DFT results

r²SCAN predicts that cubic TaOs [Pm-3m] has a magnetic moment of 0.00 μ_B/atom.
r2SCAN+rVV10 predicts that tetragonal LaHTe [P4/nmm] has a magnetic moment of 0.00 μ_B/atom.
r²SCAN gives rhombohedral Sr3Zn2In4P6 [R-3m] a magnetic moment of 0.00 μ_B/atom.
r²SCAN gives monoclinic KZnVO4 [Cc] a magnetic moment of 0.00 μ_B/atom.
r²SCAN gives monoclinic BaPbW2O8 [P2] a magnetic moment of 0.00 μ_B/atom.
r²SCAN gives HfZrH2 [Pmmm] a magnetic moment of 0.00 μ_B/atom.
r2SCAN+rVV10 predicts that CsTlBi2S4 [Pm] has a magnetic moment of 0.00 μ_B/atom.
r2SCAN+rVV10 gives rhombohedral Nb4C2PCl2 [R3m] a magnetic moment of 0.00 μ_B/atom.
r2SCAN+rVV10 predicts that trigonal Lu2PClF [P-3m1] has a magnetic moment of 0.00 μ_B/atom.
r²SCAN predicts that cubic boron nitride has a magnetic moment of 0.00 μ_B/atom.
r²SCAN gives rhombohedral CuPN2 [R-3m] a magnetic moment of 0.00 μ_B/atom.
GGA-PBEsol gives tetragonal MgPt2Sn2 [P-4m2] a magnetic moment of 0.00 μ_B/atom.